First-principles data

r2SCAN gives orthorhombic LaLuNi2Si4 (space group Amm2) an imaginary dielectric function ε2 (interband only) at 0.5 eV of 50, an imaginary dielectric function ε2 (interband only) at 0.75 eV of 25, an imaginary dielectric function ε2 (interband only) at 1 eV of 18, an imaginary dielectric function ε2 (interband only) at 1.25 eV of 19, an imaginary dielectric function ε2 (interband only) at 1.5 eV of 17 and an imaginary dielectric function ε2 (interband only) at 2 eV of 17.
r2SCAN predicts that Ca3Pd4Al7 (space group C2/m) has an imaginary dielectric function ε2 (interband only) at 0.5 eV of 81, an imaginary dielectric function ε2 (interband only) at 0.75 eV of 58, an imaginary dielectric function ε2 (interband only) at 1 eV of 48, an imaginary dielectric function ε2 (interband only) at 1.25 eV of 35, an imaginary dielectric function ε2 (interband only) at 1.5 eV of 26 and an imaginary dielectric function ε2 (interband only) at 2 eV of 17.
r2SCAN predicts that hexagonal Li2Rh (space group P6/mmm) has an imaginary dielectric function ε2 (interband only) at 0.5 eV of 4.0, an imaginary dielectric function ε2 (interband only) at 0.75 eV of 9.9, an imaginary dielectric function ε2 (interband only) at 1 eV of 13, an imaginary dielectric function ε2 (interband only) at 1.25 eV of 13, an imaginary dielectric function ε2 (interband only) at 1.5 eV of 16 and an imaginary dielectric function ε2 (interband only) at 2 eV of 24.
r2SCAN predicts that tetragonal TaNi9Si2 (space group P4/mmm) has an imaginary dielectric function ε2 (interband only) at 0.5 eV of 20, an imaginary dielectric function ε2 (interband only) at 0.75 eV of 45, an imaginary dielectric function ε2 (interband only) at 1 eV of 53, an imaginary dielectric function ε2 (interband only) at 1.25 eV of 53, an imaginary dielectric function ε2 (interband only) at 1.5 eV of 54 and an imaginary dielectric function ε2 (interband only) at 2 eV of 29.
r2SCAN predicts that Ba2Au2Zn15 (space group R-3m) has an imaginary dielectric function ε2 (interband only) at 3 eV of 11 and an imaginary dielectric function ε2 (interband only) at 5 eV of 4.2.
r2SCAN predicts that tetragonal Ca2MgPd2 (space group P4/mbm) has an imaginary dielectric function ε2 (interband only) at 0.5 eV of 70, an imaginary dielectric function ε2 (interband only) at 0.75 eV of 46, an imaginary dielectric function ε2 (interband only) at 1 eV of 30, an imaginary dielectric function ε2 (interband only) at 1.25 eV of 20, an imaginary dielectric function ε2 (interband only) at 1.5 eV of 12 and an imaginary dielectric function ε2 (interband only) at 2 eV of 8.7.
r2SCAN gives tetragonal MgRh4Zn2Ga (space group P4/mmm) an imaginary dielectric function ε2 (interband only) at 0.5 eV of 31, an imaginary dielectric function ε2 (interband only) at 0.75 eV of 21, an imaginary dielectric function ε2 (interband only) at 1 eV of 17, an imaginary dielectric function ε2 (interband only) at 1.25 eV of 12, an imaginary dielectric function ε2 (interband only) at 1.5 eV of 11 and an imaginary dielectric function ε2 (interband only) at 2 eV of 13.
r2SCAN predicts that tetragonal ZrNiRh2 (space group P4/mmm) has an imaginary dielectric function ε2 (interband only) at 3 eV of 26 and an imaginary dielectric function ε2 (interband only) at 5 eV of 9.5.
r2SCAN predicts that Y2Cu2SnGe (space group P3m1) has an imaginary dielectric function ε2 (interband only) at 3 eV of 11 and an imaginary dielectric function ε2 (interband only) at 5 eV of 10.
r2SCAN gives orthorhombic CuAg6Au5 (space group Immm) an imaginary dielectric function ε2 (interband only) at 0.5 eV of 33, an imaginary dielectric function ε2 (interband only) at 0.75 eV of 13, an imaginary dielectric function ε2 (interband only) at 1 eV of 11, an imaginary dielectric function ε2 (interband only) at 1.25 eV of 6.2, an imaginary dielectric function ε2 (interband only) at 1.5 eV of 3.0 and an imaginary dielectric function ε2 (interband only) at 2 eV of 1.5.
r2SCAN predicts that trigonal Ca4Mg3In2 (space group P-3m1) has an imaginary dielectric function ε2 (interband only) at 3 eV of 7.6 and an imaginary dielectric function ε2 (interband only) at 5 eV of 3.1.
r2SCAN gives orthorhombic Tb3Tl5 (space group Cmcm) an imaginary dielectric function ε2 (interband only) at 0.5 eV of 76, an imaginary dielectric function ε2 (interband only) at 0.75 eV of 50, an imaginary dielectric function ε2 (interband only) at 1 eV of 44, an imaginary dielectric function ε2 (interband only) at 1.25 eV of 34, an imaginary dielectric function ε2 (interband only) at 1.5 eV of 29 and an imaginary dielectric function ε2 (interband only) at 2 eV of 21.
r2SCAN gives tetragonal Sr3ScIn4 (space group P4/mmm) an imaginary dielectric function ε2 (interband only) at 0.5 eV of 57, an imaginary dielectric function ε2 (interband only) at 0.75 eV of 39, an imaginary dielectric function ε2 (interband only) at 1 eV of 24, an imaginary dielectric function ε2 (interband only) at 1.25 eV of 19, an imaginary dielectric function ε2 (interband only) at 1.5 eV of 18 and an imaginary dielectric function ε2 (interband only) at 2 eV of 14.
r2SCAN predicts that orthorhombic Sc3Cu (space group Pnma) has an imaginary dielectric function ε2 (interband only) at 0.5 eV of 39, an imaginary dielectric function ε2 (interband only) at 0.75 eV of 36, an imaginary dielectric function ε2 (interband only) at 1 eV of 30, an imaginary dielectric function ε2 (interband only) at 1.25 eV of 29, an imaginary dielectric function ε2 (interband only) at 1.5 eV of 26 and an imaginary dielectric function ε2 (interband only) at 2 eV of 19.
r2SCAN gives cubic Ti3Ni (space group Pm-3n) an imaginary dielectric function ε2 (interband only) at 3 eV of 14 and an imaginary dielectric function ε2 (interband only) at 5 eV of 9.9.
r2SCAN predicts that tetragonal CrRh4Pt4 (space group I4/mmm) has an imaginary dielectric function ε2 (interband only) at 0.5 eV of 177, an imaginary dielectric function ε2 (interband only) at 0.75 eV of 90, an imaginary dielectric function ε2 (interband only) at 1 eV of 65, an imaginary dielectric function ε2 (interband only) at 1.25 eV of 48, an imaginary dielectric function ε2 (interband only) at 1.5 eV of 39 and an imaginary dielectric function ε2 (interband only) at 2 eV of 30.
r²SCAN+U predicts that NaMn3V4O12 (space group C2/m) has an imaginary dielectric function ε2 (interband only) at 3 eV of 2.5 and an imaginary dielectric function ε2 (interband only) at 5 eV of 5.9.
r2SCAN predicts that Sr5Ag2Au (space group I4/mcm) has an imaginary dielectric function ε2 (interband only) at 0.5 eV of 66, an imaginary dielectric function ε2 (interband only) at 0.75 eV of 51, an imaginary dielectric function ε2 (interband only) at 1 eV of 35, an imaginary dielectric function ε2 (interband only) at 1.25 eV of 20, an imaginary dielectric function ε2 (interband only) at 1.5 eV of 16 and an imaginary dielectric function ε2 (interband only) at 2 eV of 7.7.
r2SCAN predicts that tetragonal La3Pd7Ge2 (space group I4/mmm) has an imaginary dielectric function ε2 (interband only) at 0.5 eV of 54, an imaginary dielectric function ε2 (interband only) at 0.75 eV of 21, an imaginary dielectric function ε2 (interband only) at 1 eV of 15, an imaginary dielectric function ε2 (interband only) at 1.25 eV of 18, an imaginary dielectric function ε2 (interband only) at 1.5 eV of 19 and an imaginary dielectric function ε2 (interband only) at 2 eV of 17.
r2SCAN predicts that Sc2RuZnC (space group P4/mmm) has an imaginary dielectric function ε2 (interband only) at 3 eV of 12 and an imaginary dielectric function ε2 (interband only) at 5 eV of 8.4.
r²SCAN+rVV10 predicts that monoclinic SrSn2Bi2 (space group P21/m) has an imaginary dielectric function ε2 (interband only) at 0.5 eV of 61, an imaginary dielectric function ε2 (interband only) at 0.75 eV of 61, an imaginary dielectric function ε2 (interband only) at 1 eV of 55, an imaginary dielectric function ε2 (interband only) at 1.25 eV of 48, an imaginary dielectric function ε2 (interband only) at 1.5 eV of 42 and an imaginary dielectric function ε2 (interband only) at 2 eV of 26.
r2SCAN predicts that rhombohedral SrRh(BO3)2 (space group R-3) has an imaginary dielectric function ε2 (interband only) at 0.5 eV of 7.2, an imaginary dielectric function ε2 (interband only) at 0.75 eV of 0.19, an imaginary dielectric function ε2 (interband only) at 1 eV of 0.00, an imaginary dielectric function ε2 (interband only) at 1.25 eV of 0.03, an imaginary dielectric function ε2 (interband only) at 1.5 eV of 0.62 and an imaginary dielectric function ε2 (interband only) at 2 eV of 0.90.
r2SCAN gives tetragonal SrY3Zn4 (space group P4/mmm) an imaginary dielectric function ε2 (interband only) at 3 eV of 12 and an imaginary dielectric function ε2 (interband only) at 5 eV of 4.6.
r2SCAN predicts that rhombohedral Nb2Zn3Al (space group R-3m) has an imaginary dielectric function ε2 (interband only) at 0.5 eV of 36, an imaginary dielectric function ε2 (interband only) at 0.75 eV of 32, an imaginary dielectric function ε2 (interband only) at 1 eV of 44, an imaginary dielectric function ε2 (interband only) at 1.25 eV of 30, an imaginary dielectric function ε2 (interband only) at 1.5 eV of 23 and an imaginary dielectric function ε2 (interband only) at 2 eV of 19.
r2SCAN gives Y3Ir2In3 (space group P-62m) an imaginary dielectric function ε2 (interband only) at 3 eV of 12 and an imaginary dielectric function ε2 (interband only) at 5 eV of 6.8.
r2SCAN gives rhombohedral Y3Cu7Al2 (space group R-3m) an imaginary dielectric function ε2 (interband only) at 3 eV of 7.0 and an imaginary dielectric function ε2 (interband only) at 5 eV of 9.2.
r2SCAN predicts that Sc2Fe3Rh (space group P63/mmc) has an imaginary dielectric function ε2 (interband only) at 3 eV of 17 and an imaginary dielectric function ε2 (interband only) at 5 eV of 8.1.
r2SCAN gives tetragonal Zr4AgZn5 (space group P4/mmm) an imaginary dielectric function ε2 (interband only) at 0.5 eV of 52, an imaginary dielectric function ε2 (interband only) at 0.75 eV of 54, an imaginary dielectric function ε2 (interband only) at 1 eV of 42, an imaginary dielectric function ε2 (interband only) at 1.25 eV of 36, an imaginary dielectric function ε2 (interband only) at 1.5 eV of 28 and an imaginary dielectric function ε2 (interband only) at 2 eV of 23.
r2SCAN gives tetragonal CaCo4P2 (space group P42/mnm) an imaginary dielectric function ε2 (interband only) at 3 eV of 12 and an imaginary dielectric function ε2 (interband only) at 5 eV of 6.2.
r²SCAN+rVV10 gives Nb2PtTe6 (space group C2/m) an imaginary dielectric function ε2 (interband only) at 3 eV of 13 and an imaginary dielectric function ε2 (interband only) at 5 eV of 9.0.
r²SCAN+rVV10 predicts that BiSn5Te4 (space group I4/mmm) has an imaginary dielectric function ε2 (interband only) at 0.5 eV of 34, an imaginary dielectric function ε2 (interband only) at 0.75 eV of 40, an imaginary dielectric function ε2 (interband only) at 1 eV of 67, an imaginary dielectric function ε2 (interband only) at 1.25 eV of 75, an imaginary dielectric function ε2 (interband only) at 1.5 eV of 80 and an imaginary dielectric function ε2 (interband only) at 2 eV of 31.
r2SCAN predicts that BaIrAsF (space group P4/nmm) has an imaginary dielectric function ε2 (interband only) at 0.5 eV of 1.6, an imaginary dielectric function ε2 (interband only) at 0.75 eV of 3.7, an imaginary dielectric function ε2 (interband only) at 1 eV of 3.4, an imaginary dielectric function ε2 (interband only) at 1.25 eV of 5.7, an imaginary dielectric function ε2 (interband only) at 1.5 eV of 5.4 and an imaginary dielectric function ε2 (interband only) at 2 eV of 4.0.